## 2H-SiC (P63mc), started as wurtzite
SCAN results
theoretical minimum direct band gap: 4.450 eV
experimental value: SiC (cubic, F-43m): smallest direct gap 6.0 eV (300 K)

## gold (Au)
DFT (PBE) results
C44: 26.42 GPa
experimental value: C44 42 GPa (cubic, single crystal, 296.5 K)